r2SCAN+rVV10//rev-vdW-DF2 predicts that the formation of Al(N(CH3)2)3Cl* and TaCl4* from Al(N(CH3)2)3* and TaCl5* on the Al termination of Al3Ta(110) (remark: the same calculation in rev-vdW-DF2 missed its lab check) has an activation barrier from the separately adsorbed reactants of 1.30 eV.

PBE0-D3(BJ)//ωB97X-D3(BJ) predicts that gaseous MoF3Cl2⁻ (triplet, anion of: dichlorotrifluoromolybdenum) (remark: the singlet is spin-contaminated, so the true gap is probably about twice this) has an electronic energy of the singlet relative to the triplet of 0.34 eV.

HISS gives a strontium-for-hafnium substitution in monoclinic hafnium oxide (total magnetic moment 1 μB for q = +1 and 0 μB for q = 0, metastable configuration at q = 0) (remark: such values missed their lab check) an emission width at 0 K (electron capture at charge +1) of 0.59 eV.

harmonic transition-state theory on r2SCAN+rVV10//rev-vdW-DF2 gives (CH3)2NNH2* → CH3N(CH2)NH2* + H* on the Mo/N-terminated β-Mo2N(001) surface (remark: the same calculation in rev-vdW-DF2 missed its lab check on barriers) a log10 of the forward rate constant in s⁻¹ (200 °C) of 6.7, a log10 of the forward rate constant in s⁻¹ (300 °C) of 7.7, a log10 of the forward rate constant in s⁻¹ (400 °C) of 8.4, a log10 of the backward rate constant in s⁻¹ (300 °C, per site at unit coverages) of 2.2 and a log10 of the reaction probability per collision from the gas (300 °C) of 0.0.

HSE06 (relaxed in HSE06) predicts that low-density amorphous InGaZnO4 (mass density 5.53 g/cm³) containing an H_i defect (168-atom model no. 2, EF = E_CBM, chemical potential from ½H2) (remark: a learned potential made the glass; not checked against measurements) has a formation energy at the most stable site (charge +1) of -0.98 eV and a formation energy at the most stable site (charge -1, counting only the hydride at -1) of 0.72 eV.

scalar-relativistic ωB97M-V gives an isolated neutral Sb–Tl atom pair (lowest electronic state found, head-on collision, vs. center-of-mass energy) (remark: not checked against measurements) a distance of closest approach (at 300 eV) of 1.039 Å, a distance of closest approach (at 1000 eV) of 0.777 Å and a distance of closest approach (at 3000 eV) of 0.571 Å.

PBE0-D3(BJ)//ωB97X-D3(BJ) predicts that gaseous BO2 (name: boron dioxide) (remark: not checked against measurements) has a vertical ionization energy of 13.01 eV, an adiabatic ionization energy of 12.98 eV, a vertical electron affinity of 4.24 eV and an anion vertical detachment energy of 4.24 eV.

r2SCAN+rVV10//rev-vdW-DF2 predicts that O2(ad) → 2 O(ad) on Rh(111) (EtCp precoverage: 1.9 nm⁻²) (1.57 nm² of surface per periodic cell) (remark: not checked against measurements; the slab's lower magnetic state isn't used) has a reaction energy (each species adsorbed separately) of -2.45 eV.

HSE06 (partly with r2SCAN force constants) + T-matrix and Boltzmann transport gives S on As's site in zinc-blende GaAs in F-43m (charge +1, no free-carrier scattering, 1e20 defects/cm³) (remark: the same calculation in r2SCAN missed its lab check on dopants that give free carriers; the defect's scattering is probably a little low) a lattice thermal conductivity at 300 K (with only the defect's force-constant change) of 41.1 W/(m K).

ωB97M-V//ωB97X-D3(BJ) gives gaseous BN (name: boron mononitride) a ground-state spin multiplicity of 3.

transition-state theory on HSE06-D3(BJ)//r2SCAN+rVV10 gives the reaction O-H* + HfCp2Me2 → O-Hf(C5H5)2Me* + CH4 (HfCp2Me2 = bis(cyclopentadienyl)dimethylhafnium) on hydroxylated monoclinic ZrO2(-111) with 4.5 bridging OH nm⁻² (1.33 nm² surface unit cell, gas-phase pressure of 10 Pa) (remark: r2SCAN+rVV10 missed its lab check on sticking probabilities; includes a rearrangement of the surface) a log10 of the net rate per site in s⁻¹, ignoring competing reactions (150 °C) of 4.1, a log10 of the net rate per site in s⁻¹, ignoring competing reactions (250 °C) of 4.1, a log10 of the net rate per site in s⁻¹, ignoring competing reactions (350 °C) of 4.0 and a log10 of the net rate per site in s⁻¹, ignoring competing reactions (450 °C) of 3.7.

r2SCAN gives an O atom (bonded to 1 Ga and 2 Zn; 3.78 Å from the defect) at interstitial H (charge -1; as a hydroxyl; nearest metals Zn at 2.4 Å, Ga at 2.4 Å, Zn at 2.6 Å, Ga at 2.9 Å and Zn at 3.2 Å) in amorphous In-Ga-Zn oxide (In:Ga:Zn = 1:3:6) (remark: not checked against measurements; a learned potential made the glass; it may ionize in a larger cell; metals trap two of the electrons, and in HSE06 such forms are almost never as stable as charge +1; without the cell's charged background, about 0.2 eV higher per unit of positive charge; with the core hole its sign may differ) an initial-state O 1s binding-energy shift (relative to its element's mean in the defect-free film) of -0.35 eV and an initial-state O 1s binding-energy shift (relative to the same atom without the defect) of -0.56 eV.

scalar-relativistic r2SCAN gives an isolated neutral Mg–Tl atom pair (unrestricted formalism, lowest electronic state obtained) an expectation value of S² (2 Å apart) of 0.78, an expectation value of S² (2.2 Å apart) of 0.78, an expectation value of S² (2.4 Å apart) of 0.78, an expectation value of S² (2.6 Å apart) of 0.77 and an expectation value of S² (2.8 Å apart) of 0.76.

RPBE//r2SCAN+rVV10 gives the etch step (*N)2(*NH)Zr(NH2) + HF(g) → (*N)2(*NH)ZrF + NH3(g) (HF replacing NH2; Zr in place of the reacting Si atom; the site also has a dative bond to *NH) on β-phase Si3N4 (0001) surface functionalized with NH2 at 6.0 groups/nm² and NH at 6.0 groups/nm² (computational cell spanning 1.50 nm² in the surface plane) (remark: r2SCAN+rVV10 missed its lab check on barriers; a barrierless path may exist; a higher saddle may lie on the way; the saddle covers only a later part of the step; the saddle may be that of another motion) an activation barrier (from the start of the path) of 0.19 eV, a transition-state energy (relative to the separated reactants) of -1.31 eV and an overall barrier (largest rise from any state to a later one, desorption included) of 0.19 eV.

PBEsol predicts that the Σ11 (110) twist grain boundary in fcc Cu (remark: not checked against measurements) has a work of separation of 3.01 J/m².

HSE06 on r2SCAN+rVV10 geometries gives polar orthorhombic (Pca21) ZrO2 with Ca on 3.12% of the cation sites and compensating vacancies on 1.56% of the O sites ((111) film with εxx = εyy = 0% in the film plane, one Zr31CaO63 SQS supercell, homogeneous reversal, former spacer layers carrying the polarization afterwards and former polar layers acting as spacers) (remark: not checked against measurements) a switching barrier of 39.9 meV per formula unit.

r2SCAN + spin-orbit coupling + Boltzmann transport with a constant relaxation time gives Mg2Pb (magnesium plumbide) in Pnma (at the r2SCAN equilibrium geometry, lattice constants ordered b < a < c) (remark: the same calculation in r2SCAN missed its lab check on Hall coefficients for a constant mean free path; a component's sign depends on the scattering that is assumed) an ordinary weak-field Hall coefficient at 295 K (negative if electron-like) (field along a) of -7.35 ×10⁻¹⁰ m³/C, an ordinary weak-field Hall coefficient at 295 K (negative if electron-like) (field along b) of -21.8 ×10⁻¹⁰ m³/C, an ordinary weak-field Hall coefficient at 295 K (negative if electron-like) (field along c) of -11.7 ×10⁻¹⁰ m³/C and an ordinary weak-field Hall coefficient at 295 K (negative if electron-like) (averaged over directions) of -13.6 ×10⁻¹⁰ m³/C.

r2SCAN + a Boltzmann size-effect model predicts that epsilon1-copper germanide in Pmmn ((110) top surface, in-plane current perpendicular to [001], single crystal, fully diffuse surfaces, setting with a < b) (remark: not checked against measurements; its bulk resistivity comes from a calculation that missed its lab check) has a thin-film resistivity at 295 K (5 nm thick) of 16.7 μΩ cm, a thin-film resistivity at 295 K (10 nm thick) of 12.0 μΩ cm and a thin-film resistivity at 295 K (20 nm thick) of 9.39 μΩ cm.

r2SCAN+rVV10 predicts that SiH4/hydroxylated α-Al2O3(0001), bridging OH density 15.3 nm⁻² (molecular adsorbate, areal density 0.73 nm⁻²) has a shortest nonbonded distance from adsorbate Si to surface O of 2.96 Å and a largest change in Si-H bond length on adsorption of 0.006 Å.

ωB97M-V//r2SCAN+rVV10 gives the reaction O-H* + PH3 → O-PH2* + H2 on methyl-terminated amorphous SiO2 with residual OH (2.8 Si-CH3 and 1.4 OH per nm²), a model of SiOCH (cell footprint 1.45 nm²) (remark: not checked against measurements; one patch of a glass that a learned potential made; the slab may have a lower form) a reaction energy (from the separated reactants to the adsorbed products) of 0.09 eV, a reaction energy (from the separated reactants to the separated products) of 0.14 eV and a desorption energy of the gaseous product of 0.05 eV.

PBEsol predicts that Lu-doped wurtzite Al0.75Sc0.25N with Lu on 8.33% of cation sites (fully relaxed, one Al32Sc12Lu4N48 SQS, lowest unconstrained polarization switching pathway found for 48 f.u.) (remark: not checked against measurements) has a switching barrier of 62.0 meV per formula unit.

transition-state theory on optB88-vdW//r2SCAN+rVV10 gives the reaction Hf(NO3)4 → HfN4O12* (with its ring open) at a full inhibitor layer of bis(dimethylamino)dimethylsilane (bound by SiMe2(NMe2)2 → SiC4H12N* + C2H6N*; 1.3 per nm²) on bare W(110) surface (1.48 nm² surface unit cell, gas-phase pressure of 10 Pa) (remark: not checked against measurements; a product has no bond to the surface, and might desorb; other bonds change too; the adsorbed precursor is ionized, so this holds only at about one per cell; with estimated vibrations) a log10 of the net rate per site in s⁻¹, ignoring competing reactions (150 °C) of 4.1, a log10 of the net rate per site in s⁻¹, ignoring competing reactions (250 °C) of 4.0 and a log10 of the net rate per site in s⁻¹, ignoring competing reactions (350 °C) of 4.0.

ωB97M-V without VV10//ωB97X-D3(BJ) gives gaseous Pd(OAc)2 (name: bis(acetato)palladium) (remark: not checked against measurements) a mean static electronic polarizability of 14.1 Å³.

r2SCAN predicts that the F-N complex (off-center substitutional F at the Al site, interstitial N) in Al (aluminum) in Fm-3m (108-site cell, pair separation 3.16 Å, no common host neighbours, F with 3 and N with 3 Al neighbours) has a shortest N-Al distance of 1.81 Å.

r2SCAN+rVV10 gives a C atom (in C3H7O; bonded to H, O and 2 C) of reacted acetone (turned into C3H7O (with H from the slab, on Si)) on (2×1)-reconstructed Si(100) surface with one Si–OH and one Si–H per dimer, all Si–OH on the same side of the row (at a coverage of 0.85/nm²) (remark: other products may be lower) a bond length C-H of 1.10 Å, a bond length C-O of 1.44 Å, a shortest bond length C-C of 1.51 Å, a longest bond length C-C of 1.52 Å and a height above the adsorbate-free surface's top heavy atom of 0.6 Å.

r2SCAN predicts that an O atom (bonded to 1 In, 1 Ga and 1 Zn at 1.84 to 2.20 Å) in amorphous multicomponent oxide with In, Ga and Zn cations in a mole ratio of 3:1:1 (undefected host, quenched structure no. 3) (remark: such values missed their lab check; a learned potential made the glass) has a quadrupole coupling C_Q of ¹⁷O of -3.14 MHz and a field-gradient asymmetry η of 0.39.

r2SCAN+rVV10 on rescaled r2SCAN geometries gives H trapped at a vacancy of W in WC in P-6m2 (H next to 1 C) (remark: not checked against measurements) a binding energy of interstitial H to the vacancy (positive if they attract, without zero-point energy) of 0.90 eV and a binding energy of interstitial H to the vacancy (positive if they attract, with zero-point energy from r2SCAN) of 0.93 eV.

r2SCAN+rVV10 predicts that the 180° domain wall on (11-20) in wurtzite Al0.750Mg0.125Zr0.125N (the armchair inversion boundary, one random arrangement of 240 sites) has a lattice constant a (of a single domain) of 3.209 Å and a lattice constant c (of a single domain) of 5.019 Å.

CCSD(T)//PBE0-D3(BJ) predicts that the gas-phase reaction SiHCl3 + NH3 → SiCl3(NH2) + H2 (remark: not checked against measurements; the barrier from the reactants' complex may be much higher) has an activation enthalpy at 298 K (one step, from separated reactants) of 163.6 kJ/mol.

r2SCAN gives Ti on Si's site next to interstitial H in 4H-SiC in P63mc (4H polytype, charge +1, Cs symmetry, local vibrational mode: the 2nd highest of 2, in a phonon gap) (remark: its lab check passed, but had no case like this) an isotope shift of the harmonic wavenumber (¹³C in place of ¹²C at a C 1.08 Å from the defect's H) of -10.2 cm-1.

r2SCAN predicts that B on Al's site next to interstitial H in wurtzite AlN in P63mc (charge +1, Cs symmetry, atom: the defect's B, with 3 N and 1 H as neighbours) has an on-site force constant (stiffest axis, with all other atoms held) of 26.3 eV/Å², an on-site force constant (middle axis, with all other atoms held) of 26.0 eV/Å² and an on-site force constant (softest axis, with all other atoms held) of 19.1 eV/Å².

HSE06 predicts that Cu on Ti's site in rutile TiO2 in P42/mnm (charge -2, spin 1/2, about C2h symmetry, nucleus: Cu with 6 O at 1.97 to 2.10 Å, part of the defect and with the most spin) has a net spin on the atom (in its Voronoi cell) of 0.778 electrons, a net s spin on the atom (in its PAW sphere) of 0.009 electrons, a net p spin on the atom (in its PAW sphere) of -0.002 electrons and a net d spin on the atom (in its PAW sphere) of 0.778 electrons.